First-principles data

Task: estimate the optB88-vdW result for a substitutional Al impurity at the Si site (site 1 of 3) in NbTi5Si6 (space group Immm) (on 1 of 12 sublattice sites) (remark: doubtful: it includes the strain energy of another functional's geometry).
Answer: substitution energy 0.0 eV

Task: estimate the DFT (LDA) result for a substitutional O impurity at the S site (site 1 of 2) in AsS (space group P2_12_12_1) (on 1 of 16 sublattice sites) (remark: doubtful: it includes the strain energy of another functional's geometry).
Answer: substitution energy -1.3 eV

Q: What does BEEF-vdW give for Mg substituting for Sr in Ba5Sr4Ca4 (space group P-1) (1 in 8)?
A: The substitution energy is 0.2 eV.

Q: What does BEEF-vdW give for a substitutional Sr impurity at the Y site (15-fold site) in Y5Sn3 (space group P6_3/mcm) (on 1 of 20 sublattice sites) (remark: doubtful: it includes the strain energy of another functional's geometry)?
A: The substitution energy is 0.6 eV.